First-principles data

HISS predicts that a three-N-backbonded Ga dangling bond plus SH near the interface between SiO$_{2}$ and the polar faces of Al$_{0.25}$Ga$_{0.75}$N (interface 1: metal-face Al$_{0.25}$Ga$_{0.75}$N(0001)/SiO$_{2}$, 0.6 Å into Al$_{0.25}$Ga$_{0.75}$N) (remark: one site in one model; shallow levels aren't counted; a lower structure may be missing; the passivant also bonds to other atoms; the passivant doesn't stay bonded at the defect; the defect moves or rebonds away from this site; a nearby site is lower; a lower state of another sort isn't counted; its depth differs with its charge) has an equilibrium charge state with E$_{F}$ = E$_{VBM}$ of Al$_{0.25}$Ga$_{0.75}$N of 2 e and a stable charge q at the Al$_{0.25}$Ga$_{0.75}$N conduction-band edge Fermi level position of 0.00 e.